Calculated properties

crystal, system, method, remark, integrated spin magnetization in the atom's Voronoi volume [electrons], d-orbital spin population in the atom's PAW sphere [electrons]
ferroelectric orthorhombic hafnium dioxide, "tantalum incorporated on the hafnium sublattice, charge 0, spin 1/2, about C1 symmetry, nucleus: Hf with 7 O at 2.04 to 2.26 Å, 3.38 Å from the atom with the most spin", hybrid DFT (HSE06), the electron may be partly the host's own, 0.006, 0.005